Li–Co pair (neutral atoms, isolated), lowest electronic state found, relative to the separated-atom limit
functional: scalar-relativistic MP2
remark: not checked against measurements
interaction energy (0.3 Å apart): 705.5 eV
interaction energy (0.35 Å apart): 474.8 eV
interaction energy (0.4 Å apart): 332.0 eV
interaction energy (0.45 Å apart): 240.0 eV
interaction energy (0.5 Å apart): 178.0 eV
interaction energy (0.6 Å apart): 101.8 eV